Computed values

PbAl$_2$S$_4$ [Cccm]
functional: DFT (r2SCAN)
density: 3.95 g/cm³
energy above competing phases: 12 meV/atom
cohesive energy: 4.24 eV/atom
observed: PbAl2S4 (tetragonal): density 4.05 g/cm³ (X-ray density)

RbCl [F-43m]
functional: DFT-PBEsol
density: 2.08 g/cm³
observed: RbCl (phase not stated): density 2800 kg/m³ (cubic)

La$_3$Nb$_2$N$_6$ [I4/mmm]
functional: DFT (r2SCAN)
density: 6.81 g/cm³
energy above competing phases: -213 meV/atom
cohesive energy: 6.41 eV/atom
states at Fermi level: 0.17 per eV per atom

CaRh$_2$Sn [Fm-3m]
functional: DFT-PBE
density: 8.45 g/cm³
energy above competing phases: -22 meV/atom
cohesive energy: 4.66 eV/atom
states at Fermi level: 0.38 per eV per atom

YBi$_3$O$_2$S$_4$ [P4mm]
functional: r2SCAN+rVV10
density: 6.79 g/cm³
energy above competing phases: 35 meV/atom
cohesive energy: 4.37 eV/atom

CaSO$_4$ [Cmcm]
functional: DFT (r2SCAN)
density: 2.73 g/cm³
energy above competing phases: 40 meV/atom
cohesive energy: 5.09 eV/atom
observed: density 3 g/cm³ (anhydrite), cohesive energy 2887.8 kJ/mol, or 4.9883 eV per atom (298 K, enthalpy of atomisation at 298.15 K)

HgSb$_2$ [P-3m1]
functional: DFT-PBEsol
density: 8.86 g/cm³
states at Fermi level: 0.36 per eV per atom

ICl3 [P-1]
functional: rev-vdW-DF2
density: 3.22 g/cm³
energy above competing phases: -75 meV/atom
observed: density 3.11 g/cm³ (298 K)

La$_2$AsO$_4$(N$_3$) [P-1]
functional: r2SCAN+rVV10
density: 4.50 g/cm³
cohesive energy: 5.79 eV/atom

cuprite Cu$_2$O
functional: r2SCAN+rVV10
density: 6.28 g/cm³
energy above competing phases: 41 meV/atom
cohesive energy: 4.19 eV/atom
observed: density 6.04 g/cm³ (cubic), cohesive energy 1094.4 kJ/mol (298 K)

Li$_2$CdAl [F-43m], spin-unpolarized
functional: DFT (r2SCAN)
density: 3.76 g/cm³
cohesive energy: 2.19 eV/atom
states at Fermi level: 0.241 per eV per atom

LiSr$_2$ReO$_6$ [I4/m]
functional: DFT (r2SCAN)
density: 6.33 g/cm³
cohesive energy: 5.55 eV/atom

Ir$_4$BeAl$_3$ [Im-3m]
functional: DFT-PBEsol
density: 13.99 g/cm³
states at Fermi level: 0.13 per eV per atom

Tl2InTaTe4 [I-42m]
functional: r2SCAN+rVV10
density: 7.19 g/cm³
energy above competing phases: 122 meV/atom
cohesive energy: 3.52 eV/atom

LaPdGa$_2$ [Cmcm]
functional: DFT (r2SCAN)
density: 7.88 g/cm³
energy above competing phases: 53 meV/atom
cohesive energy: 4.23 eV/atom
states at Fermi level: 0.63 per eV per atom

Cs$_3$PtC$_2$ [P-31m]
functional: DFT-PBEsol
density: 4.75 g/cm³
states at Fermi level: 0.22 per eV per atom